compound  space group  functional  result
FeNb3S6  P6322  HSE06  calculated band gap Eg 0.00 eV
monoclinic InPt2Y  P2_1/m  r2SCAN  DOS(EF) (with SOC) 0.45 per eV per atom
cubic EuHg  Pm-3m  r2SCAN  ε′(633 nm) -5.6; imaginary dielectric function ε2(633 nm) 12
Ba9Nb2O(CN2)N8  P-1  r2SCAN  per-atom electron population of the occupied Ba(5p) states 5.9; barycentre of the filled part of the Ba 5p band referenced to the valence band edge Ev -12.16 eV; per-atom electron population of the occupied Nb(4d) states 3.5; barycentre of the filled part of the Nb 4d band referenced to the valence band edge Ev -2.15 eV; per-atom electron population of the occupied C(2p) states 2.0; barycentre of the filled part of the C 2p band referenced to the valence band edge Ev -5.92 eV
Sc4As3Se  Cmmm  r2SCAN  per-atom electron population of the occupied Sc(3d) states 1.8; mean energy of the filled scandium 3d states measured from the Fermi level -3.18 eV; per-atom electron population of the occupied As(4s) states 1.6; mean energy of the filled arsenic 4s states measured from the Fermi level -11.35 eV; per-atom electron population of the occupied As(4p) states 4.1; mean energy of the filled arsenic 4p states measured from the Fermi level -3.23 eV
monoclinic Hf4MgS8  C2/m  r2SCAN  Im ε_inter at ħω = 3 eV 10; Im ε_inter at ħω = 5 eV 3.4
Sr2Pd6As  C2/m  r2SCAN  average interband ε₂ between 800 and 2500 nm 30
tetragonal AgAsPd5  P4/mmm  r2SCAN  Im ε_inter at ħω = 3 eV 13; Im ε_inter at ħω = 5 eV 5.3